First-principles data

At the PET-OMat-S (machine-learned potential) level, the (11-20) TaMoCN surface in #156 (slab thickness = 8.8 Å) shows a surface energy σ of 2.13 J/m².
According to PBE+D3, a 2D slab of Sb2Se2Te has an ionization potential of 5.50 eV.
According to DFT (PBEsol), Li4MgHg2Ge in R3m has a cell parameter a of 4.559 Å and a unit cell dimension c of 22.85 Å.
According to DFT (r2SCAN), the (010) MoPt2-type VPt2 surface in #71 (slab thickness = 5.7 Å) has a work function of 4.67 eV.